Computed values

Compound	Space group	Case	Theory	Remark	Result
BaAu$_4$Al$_4$ intermetallic	I4/m	(310)-oriented surface	r2SCAN	-	surface energy 0.9 J/m2
Sr$_2$GeTe$_2$S$_2$	P2$_1$/m	-	HSE06	-	calculated minimum direct band gap 1.40 eV
TiW intermetallic	Cmmm	-	PBEsol	-	E$_f$ 0.0 eV/atom
Tm$_2$CdIn$_5$ intermetallic	P4/mmm	(111)-oriented surface	r2SCAN	-	work function φ 3.9 eV
RbSn$_3$As$_3$ (rubidium tin arsenide)	Pnma	-	r2SCAN's bands fitted to HSE06's (with spin-orbit coupling)	-	E$_g$ of the adopted band structure in HSE06 with spin-orbit interaction 0.97 eV
Zn$_3$BeTe$_4$ (zinc beryllium telluride)	P$\bar{4}$3m	(310)-oriented surface	r2SCAN+rVV10	perhaps lowered by a distortion	surface energy 0.6 J/m2
Hf$_3$Ti$_2$Al$_3$ intermetallic	P6$_3$/mcm	-	r2SCAN	-	compression modulus 120 GPa
LiSn$_2$Te$_3$ (lithium tin telluride)	Immm	-	r2SCAN+rVV10	-	width of the photon-energy interval showing hyperbolic behaviour 0.08 eV; chroma C* 2; L* colour parameter 78; color coordinate a* -1; yellowness (b*) 1; minimum plasma frequency over polarization directions 2.71 eV